compound  functional  remark  result
CH3C(CH)N* on W(110)  RPBE//rev-vdW-DF2  the same calculation in rev-vdW-DF2 missed its lab check  formation energy taking CH4(g), NH3(g) and H2(g) as reference states 2.15 eV
Hf(NH3)Cl2 on Hf/N-terminated HfN(100)  r2SCAN+rVV10//rev-vdW-DF2  the same calculation in rev-vdW-DF2 missed its lab check; the program warned about an electronic state  formation energy relative to Hf(s), HCl(g), NH3(g) and H2(g) -5.87 eV